{"compound": "YCuO3", "space_group": "P63/mmc", "method": "r2SCAN+U", "theoretical density [g/cm^3]": 5.43, "formation energy ΔEcp relative to the most competing phases [meV per atom]": 110, "total density of states (TDOS) at EF [per eV per atom]": 0.10}
{"compound": "LaYCu2O2Se2", "space_group": "P4mm", "method": "hybrid DFT (HSE06)", "calculated lowest direct bandgap [eV]": 2.36, "calculated band gap in the presence of spin-orbit coupling [eV]": 2.27}
{"compound": "FeCo3Pt2", "space_group": "P2/c", "system": "neutral Fe vacancy", "method": "DFT (r2SCAN)", "vacancy-induced change in total magnetic moment [μB]": -2.23}
{"compound": "BaCrO3", "space_group": "Pnma", "method": "DFT (r2SCAN)", "E_f [eV per atom]": -2.64}
{"compound": "eta-Fe2C", "system": "(011) slab", "method": "DFT (r2SCAN)", "surface energy σ [J m-2]": 1.66}
{"compound": "ZrRhAs", "space_group": "Pnma", "system": "(101) surface", "method": "DFT (r2SCAN)", "work function φ [eV]": 3.56}
{"compound": "Sc2Zr5S13", "space_group": "P-1", "system": "(001) slab", "method": "r2SCAN+rVV10", "VBM depth below vacuum [eV]": 6.19}
{"compound": "Ti3Te2S4", "space_group": "R-3m", "method": "r2SCAN+rVV10", "theoretical density [g/cm^3]": 4.46, "formation energy ΔEcp relative to the most competing phases [meV per atom]": 78, "cohesive energy of the solid [eV per atom]": 4.81, "total density of states (TDOS) at EF [per eV per atom]": 0.30}
{"compound": "La6PdGa2", "space_group": "P-62m", "system": "(30-31) slab", "method": "DFT (r2SCAN)", "surface energy σ [J m-2]": 0.90}
{"compound": "Zn4Ga7O4N7HF", "space_group": "Pm", "system": "(100) slab", "method": "r2SCAN+rVV10", "electron affinity χ from a semilocal functional [eV]": 6.65, "depth of the valence band maximum below the vacuum level in semilocal DFT [eV]": 8.06}
{"compound": "CdS2", "space_group": "P-421m", "system": "(001) slab", "method": "r2SCAN+rVV10", "VBM depth below vacuum [eV]": 6.19}
{"compound": "Rb2CuAs", "space_group": "Cmcm", "method": "r2SCAN+rVV10", "average volume per atom [Å³ per atom]": 30.2}
{"compound": "HgS3", "space_group": "C2", "method": "r2SCAN+rVV10", "E_f [eV per atom]": -0.06}
{"compound": "SrPtSb", "space_group": "P-6m2", "system": "(11-21) slab", "method": "DFT (r2SCAN)", "surface energy σ [J m-2]": 0.84}
{"compound": "NaCd30MoTe24Se8", "space_group": "Cmm2", "method": "r2SCAN+rVV10", "maximum local magnetic moment [μB]": 2.01, "saturation magnetization [T]": 0.00, "lowest energy among non-FM spin configurations, referenced to FM [meV per magnetic atom]": -1}
{"compound": "InAlBi2", "space_group": "I-42d", "system": "(102) slab", "method": "DFT (r2SCAN)", "molecular NH3 adsorption energy (DFT, r2SCAN) [eV]": -1.28}